Calculated properties

crystal	space group	case	method	remark	DOS within ~0.4 eV of E_F [states/eV per atom]
HfRuRhIn	F-43m	neutral Rh_Hf center, 32-atom cell	SCAN	doubtful: the average over energy may be far from the value at the Fermi level itself, and can even change the other way	0.300
Y-124 (Ba2YCu4O8)	Cmmm	-	r2SCAN+SOC	-	0.215